2H-gallium antimonide by MS2 → formation energy -0.13 eV per atom [observed: GaSb (F-43m): formation enthalpy -41.8 kJ/mol (298 K)]
Sn2C3 in No. 160 by r2SCAN+rVV10 → density 6.420 g/cm³, mean distance to the nearest neighbour 1.888 Å, lattice constant a 3.117 Å, lattice constant c 50.42 Å, mean distance from the Sn site to its first shell of neighbours 2.223 Å